Simulation summary

| compound | space group | system | method | incompressibility [GPa] |
|---|---|---|---|---|
| Au3NbS3Se | R3m, #160 | lattice parameters set to Ag3NbS3Se values | PET-OMat-S (machine-learned potential) | 30 |
| LiReO4 | I41cd | - | PBE0 | 26 |
| MnCu3Te4 | P-43m, #215 | - | LDA | 36 |
| MgSn3N4 | Pm-3m, #221 | - | PET-OMat-S (machine-learned potential) | 133 |